{"formula": "reaction Mo((CH3)3CN)2(N(CH3)2)2* → Mo(CH3C(CH2)(CH3)N)((CH3)3CN)(N(CH3)2)2* + H* on Mo(110) precovered with 9.1 O per nm²", "case": "A = 1.75 nm²", "xc": "harmonic transition-state theory on optB88-vdW//rev-vdW-DF2", "remark": "the same calculation in rev-vdW-DF2 missed its lab check on clean surfaces' barriers; may be too fast, as any rise to the separated fragments isn't counted", "common logarithm of the reaction probability per surface collision from the gas phase at 300 °C, layer blocking not included": 0.0}
{"formula": "reaction Ir(MeCp)(chd)* → Ir(cyclo[CH2CHCHCHCHCH])(MeCp)* + H* on Ir(111) precovered with 3.7 NH per nm²", "case": "1.61 nm² cell, chd: 1,3-cyclohexadiene", "xc": "harmonic transition-state theory on RPBE//rev-vdW-DF2", "remark": "the barrier may be too high, as the path starts above the reactants' lowest state; the layer rearranges into a higher form than its reference, and a lower one may exist; the search may have missed a lower arrangement of the layer; may be too fast, as any rise to the separated fragments isn't counted", "common logarithm of the reaction probability per surface collision from the gas phase at 300 °C, layer blocking not included": -22.0}
{"formula": "reaction Cu(acac)2* → Cu(acac)* + acac* on Al-terminated θ-CuAl2(001) precovered with 2.7 C2H5 per nm²", "case": "1.83 nm² cell, acac: acetylacetonate", "xc": "harmonic transition-state theory on r2SCAN+rVV10//rev-vdW-DF2", "remark": "the same calculation in rev-vdW-DF2 missed its lab check on clean surfaces' barriers; the saddle has no imaginary mode on a rigid slab; the surface itself rearranges; may be too fast, as any rise to the separated fragments isn't counted", "common logarithm of the reaction probability per surface collision from the gas phase at 300 °C, layer blocking not included": 0.0}
{"formula": "reaction Rh(C2H4)2(Cp)* → Rh(cyclo[CCHCHCHCH])(C2H4)2* + H* on Rh(111) precovered with 5.1 O per nm²", "case": "A = 1.57 nm²", "xc": "harmonic transition-state theory on r2SCAN+rVV10//rev-vdW-DF2", "remark": "the same calculation in rev-vdW-DF2 missed its lab check on clean surfaces' barriers; any barrier to entering the layer is left out; the slab's lower magnetic state isn't used; may be too fast, as any rise to the separated fragments isn't counted", "common logarithm of the reaction probability per surface collision from the gas phase at 300 °C, layer blocking not included": 0.0}